HSE06 gives PdSiTi [P-6m2, no. 187] a C33 of 269.7 GPa, a C44 of 71.60 GPa, a maximum zone-centre phonon frequency ω_max of the modelled cell of 356.7 1/cm, a Voigt-Reuss-Hill Poisson ratio ν_VRH of 0.314, an aggregate compressional wave velocity V_P of 6.352 km/s and a polycrystalline transverse sound velocity of 3.306 km/s.
PBEsol gives Hf2WC3 [P-3m1] a C33 of 539.3 GPa, a C44 of 238.3 GPa, a direction-averaged ω_p of 3.757 eV, a Drude ħω_p (ab-plane component) of 3.709 eV, an unscreened plasma frequency along c of 3.851 eV and a product of resistivity and electron mean free path, averaged over directions of 18.54 10⁻¹⁶ Ω m².
PBEsol predicts that BaCa2Bi2 [P-3m1] has a C33 of 35.99 GPa, a C44 of 23.04 GPa, a maximum zone-centre phonon frequency ω_max of the modelled cell of 170.4 1/cm, a Voigt-Reuss-Hill Poisson ratio ν_VRH of 0.269, an aggregate compressional wave velocity V_P of 3.071 km/s and a polycrystalline transverse sound velocity of 1.727 km/s.
WC gives Ba2CuF2O2 [I4/mmm, no. 139] a C33 of 142.7 GPa, a C44 of 26.51 GPa, a Voigt-Reuss-Hill Poisson ratio ν_VRH of 0.307, an aggregate compressional wave velocity V_P of 4.856 km/s, a polycrystalline transverse sound velocity of 2.560 km/s and a Debye temperature derived from elastic moduli of 339.9 K.
PBEsol gives GaHKP [P3m1, no. 156] a C33 of 41.28 GPa, a C44 of 24.59 GPa, a Voigt-Reuss-Hill Poisson ratio ν_VRH of 0.224, an aggregate compressional wave velocity V_P of 4.978 km/s, a polycrystalline transverse sound velocity of 2.968 km/s and a Debye temperature derived from elastic moduli of 363.4 K.
r2SCAN gives CaHfLa2O6 [R3, no. 146] a C33 of 127.0 GPa, a C44 of 59.07 GPa, a Voigt-Reuss-Hill Poisson ratio ν_VRH of 0.280, an aggregate compressional wave velocity V_P of 5.411 km/s, a polycrystalline transverse sound velocity of 2.992 km/s and a Debye temperature derived from elastic moduli of 403.9 K.
HSE06 predicts that Cr2Ta3 [R-3m, no. 166] has a C33 of 286.8 GPa, a C44 of 137.8 GPa, a Voigt-Reuss-Hill Poisson ratio ν_VRH of 0.313, an aggregate compressional wave velocity V_P of 5.018 km/s, a polycrystalline transverse sound velocity of 2.619 km/s and a Debye temperature derived from elastic moduli of 350.9 K.
PBEsol gives Ge2MgRh2Sr [P-3m1, no. 164] a C33 of 116.5 GPa, a C44 of 42.16 GPa, a direction-averaged ω_p of 4.517 eV, a Drude ħω_p (ab-plane component) of 5.220 eV, an unscreened plasma frequency along c of 2.589 eV and a product of resistivity and electron mean free path, averaged over directions of 13.85 10⁻¹⁶ Ω m².
AM05 predicts that BaLu2O3 [P-3m1, no. 164] has a C33 of 180.9 GPa, a C44 of 79.75 GPa, a Voigt-Reuss-Hill Poisson ratio ν_VRH of 0.209, an aggregate compressional wave velocity V_P of 4.467 km/s, a polycrystalline transverse sound velocity of 2.709 km/s and a Debye temperature derived from elastic moduli of 361.2 K.
PBEsol predicts that Pd5AlGe [P4/mmm] has a C33 of 235.6 GPa, a C44 of 87.05 GPa, a Voigt-Reuss-Hill Poisson ratio ν_VRH of 0.334, an aggregate compressional wave velocity V_P of 5.192 km/s, a polycrystalline transverse sound velocity of 2.590 km/s and a Debye temperature derived from elastic moduli of 350.6 K.
PBEsol gives AlPdTi [P-62m, no. 189] a C33 of 131.2 GPa, a C44 of 72.04 GPa, a Voigt-Reuss-Hill Poisson ratio ν_VRH of 0.344, an aggregate compressional wave velocity V_P of 5.612 km/s, a polycrystalline transverse sound velocity of 2.735 km/s and a Debye temperature derived from elastic moduli of 369.2 K.
HSE06 gives ordered Mo0.75W0.25N2 [P-6m2, no. 187] a C33 of 1088 GPa, a C44 of 240.2 GPa, a maximum zone-centre phonon frequency ω_max of the modelled cell of 1164 1/cm, an E_mix (ref. MoN2 and WN2, both P-6m2) of -1.653 meV atom⁻¹, a Voigt-Reuss-Hill Poisson ratio ν_VRH of 0.236 and an aggregate compressional wave velocity V_P of 8.995 km/s.